| compound | symmetry | case | theory | remark | result |
|---|---|---|---|---|---|
| GeO$_8$TiZr$_2$ | I$\bar{4}$, #82 | neutral Zr self-interstitial, calculated in a cell of 24 atoms | DFT-PBEsol | - | net spin magnetisation per cell 0.000 μ_B |
| Y3Fe4Ga4 | I-42m | neutral Y vacancy, 33-atom cell | DFT-PBEsol | - | DOS near E$_F$ (about ±0.4 eV) 0.941 states/eV per atom; spin polarization near the Fermi level -20.93 %; net spin magnetisation per cell 12.95 μ_B; largest single-site spin moment (m$_{max}$) 1.543 μ_B |
| BiLuO$_8$SbY | C2, #5 | - | SevenNet-0 (machine-learned potential) | - | aggregate shear-wave velocity V$_S$ 2.769 km s⁻¹; θ$_D$ from the mean sound velocity 391.5 K |
| Ag$_3$Au$_7$Sn$_2$ | P2/m, #10 | In dopant on a Sn site, 1-in-4 replacement | DFT-PBEsol | - | energy of substitution -0.14 eV |
| Mg3La4Y | P4/mmm | Lu substituting for Y, 1 in 4 | r2SCAN+D3(BJ)-ATM | - | energy of substitution 0.06 eV |
| Co$_3$FeMg$_2$ | R$\bar{3}$m, #166 | Ni dopant on a Co site, 1-in-12 replacement | hybrid DFT (HSE06) | doubtful: the cell isn't fully relaxed | DOS near E$_F$ (about ±0.4 eV) 0.262 states/eV per atom; spin polarization near the Fermi level 1.60 %; net spin magnetisation per cell 33.28 μ_B; largest single-site spin moment (m$_{max}$) 3.365 μ_B |
| AsCsMg$_4$P$_2$ | P4/mmm, #123 | Te dopant on an As site, 1-in-4 replacement | MACE-MPA-0 (machine-learned potential) | - | energy of substitution 0.58 eV |
| Sb$_2$Se$_2$Te | R3m, #160 | - | HSE06+D3(BJ) | - | theoretical largest spacing between adjacent energy levels near the Fermi level 0.443 eV; theoretical highest occupied to lowest unoccupied eigenvalue gap 0.443 eV |